## InGaZnO₄ (amorphous, low density, 4.75 g/cm³), O atom (bonded to 1 In, 1 Ga and 2 Zn at 1.89 to 2.13 Å), quenched, defect-free, sample ID 1
LAK on r2SCAN geometries results
remark: such values missed their lab check; a learned potential made the glass
¹⁷O quadrupole coupling constant (C_Q): 3.07 MHz

## amorphous In-Zn oxide (In:Zn = 1:3), O atom (bonded to 4 Zn at 1.98 to 2.14 Å), defect-free, quenched sample 1
LAK on r2SCAN geometries results
remark: such values missed their lab check; a learned potential made the glass
¹⁷O quadrupole coupling constant (C_Q): -1.71 MHz

## amorphous In-Ga-Zn oxide (In:Ga:Zn = 4:2:3), O atom (bonded to 3 In; 2.90 Å from the defect) at an O vacancy (charge +2; the missing O was bonded to 1 In, 1 Ga and 1 Zn; nearest metals Zn at 2.2 Å, In at 2.2 Å, Ga at 2.3 Å, Zn at 3.3 Å and In at 3.4 Å)
r²SCAN results
remark: such values missed their lab check; a learned potential made the glass; the sign means little, as η is near 1
¹⁷O quadrupole coupling constant (C_Q): 4.98 MHz
EFG asymmetry parameter η: 0.91

## amorphous indium zinc oxide with an atomic In:Zn ratio of 5:1, O atom (bonded to 4 In; 3.13 Å from the defect) at interstitial H (charge -1; as H on metal; nearest metals In at 2.0 Å, In at 2.0 Å, In at 2.7 Å, In at 3.1 Å and In at 3.2 Å)
LAK on r2SCAN geometries results
remark: such values missed their lab check; a learned potential made the glass; usually not the lowest form at this charge; includes a lasting rearrangement of the glass
¹⁷O quadrupole coupling constant (C_Q): -1.57 MHz

## amorphous In-Ga-Zn oxide (In:Ga:Zn = 3:1:2), O atom (bonded to 1 In, 1 Ga and 1 Zn; 1.64 Å from the defect) at interstitial H (charge +1; as a hydroxyl; nearest metals Ga at 2.4 Å, In at 2.6 Å, In at 2.6 Å, Zn at 2.7 Å and In at 2.8 Å)
r²SCAN results
remark: such values missed their lab check; a learned potential made the glass
¹⁷O quadrupole coupling constant (C_Q): 4.25 MHz
EFG asymmetry parameter η: 0.25

## non-crystalline In–Ga–Zn oxide with [In]:[Ga]:[Zn] = 10:1:1, O atom (bonded to 4 In; 2.36 Å from the defect) at an O vacancy holding one H (charge -1; as H on metal; the missing O was bonded to 4 In; nearest metals In at 2.2 Å, In at 2.4 Å, In at 2.5 Å, In at 2.6 Å and In at 2.6 Å)
r²SCAN results
remark: such values missed their lab check; a learned potential made the glass; it may ionize in a larger cell; metals trap two of the electrons, and in HSE06 such forms are almost never as stable as charge +1
¹⁷O quadrupole coupling constant (C_Q): 2.39 MHz
EFG asymmetry parameter η: 0.57

## non-crystalline In–Ga–Zn oxide with [In]:[Ga]:[Zn] = 2:2:1, O atom (bonded to 1 In, 1 Ga and 1 Zn; 3.55 Å from the defect) at interstitial H (charge +1; as a hydroxyl; nearest metals Zn at 2.4 Å, Zn at 2.4 Å, In at 2.7 Å, In at 3.4 Å and Ga at 3.5 Å)
LAK on r2SCAN geometries results
remark: such values missed their lab check; a learned potential made the glass
¹⁷O quadrupole coupling constant (C_Q): 3.43 MHz

## amorphous gallium zinc oxide with an atomic Ga:Zn ratio of 2:1, O atom (bonded to 2 Ga and 1 Zn; 2.75 Å from the defect) at an O vacancy holding two H (charge +2; as one H on metal and a hydroxyl; the missing O was bonded to 3 Ga; nearest metals Ga at 1.6 Å, Ga at 2.0 Å, Ga at 2.3 Å, Zn at 3.1 Å and Ga at 3.2 Å)
LAK on r2SCAN geometries results
remark: such values missed their lab check; a learned potential made the glass
¹⁷O quadrupole coupling constant (C_Q): 4.04 MHz

## non-crystalline In–Ga–Zn oxide with [In]:[Ga]:[Zn] = 1:1:4, O atom (bonded to 3 In and 1 Zn; 3.60 Å from the defect) at interstitial H (charge -1; as a hydroxyl; nearest metals Zn at 2.2 Å, Zn at 2.7 Å, In at 2.7 Å, Zn at 2.7 Å and Zn at 2.8 Å)
LAK on r2SCAN geometries results
remark: such values missed their lab check; a learned potential made the glass; it may ionize in a larger cell; metals trap two of the electrons, and in HSE06 such forms are almost never as stable as charge +1
¹⁷O quadrupole coupling constant (C_Q): -1.86 MHz

## amorphous In-Ga-Zn oxide (In:Ga:Zn = 4:1:1), O atom (bonded to 2 In and 1 Ga; 1.84 Å from the defect) at an O vacancy holding two H (charge +2; as one H on metal and a hydroxyl; the missing O was bonded to 3 In and 1 Ga; nearest metals In at 2.2 Å, In at 2.2 Å, In at 2.3 Å, Ga at 2.4 Å and In at 3.1 Å)
HSE06 on r2SCAN geometries results
remark: such values missed their lab check; a learned potential made the glass
¹⁷O quadrupole coupling constant (C_Q): 4.19 MHz

## amorphous In-Zn oxide (In:Zn = 1:1), O atom (bonded to 1 In and 2 Zn; 2.63 Å from the defect) at an O vacancy holding one H (charge -1; as H on metal; the missing O was bonded to 2 In and 1 Zn; nearest metals In at 1.6 Å, In at 1.8 Å, Zn at 2.3 Å, In at 3.2 Å and In at 3.3 Å)
LAK on r2SCAN geometries results
remark: such values missed their lab check; a learned potential made the glass; the structure isn't a minimum in HSE06; it may ionize in a larger cell; metals trap two of the electrons, and in HSE06 such forms are almost never as stable as charge +1
¹⁷O quadrupole coupling constant (C_Q): 3.43 MHz